First-principles data

ordinary bond between two C atoms close to where SiO2 meets the polar faces of 4H-SiC (interface model 4), 1.1 Å into the 4H-SiC from interface 1, the Si face, (0001), of 4H-SiC against SiO2, at a site bonded to 1 C + 3 Si by HSE06 hybrid DFT (remark: one site in one model; the defect moves or rebonds away from this site; this method missed its lab check) → transition level above valence band of 4H-SiC (+2/0) 0.10 eV, transition level below conduction band of 4H-SiC (+2/0) 3.04 eV, transition level above valence band of amorphous SiO2 (+2/0) 2.61 eV, transition level below conduction band of amorphous SiO2 (+2/0) 4.86 eV